Calculations on C_Mg in tetragonal MgF2 with G₀W₀@r2SCAN + r2SCAN relaxation energies (remark: the host's gap may be too narrow; not converged with the cell's size; not checked against measurements) yield a transition level ε(2+/+) measured from the VBM of 6.23 eV, a transition level ε(+/0) measured from the VBM of 6.01 eV and a transition level ε(0/-) measured from the VBM of 8.46 eV.